First-principles data

crystal	space group	system	theory	remark	result
Fe8MnPt3	P2/m	-	HISS	not the ground state; doubtful: the cell isn't fully relaxed	density of states N(E) averaged over approximately E_F ± 0.4 eV 0.282 states/eV per atom; electron spin polarization in an energy window around E_F -38.92 %; largest local spin magnetic moment μ_spin 4.282 μ_B
GeMoTi	Pnma	at a pressure of 5 GPa	LAK	-	density of states N(E) averaged over approximately E_F ± 0.4 eV 0.457 states/eV per atom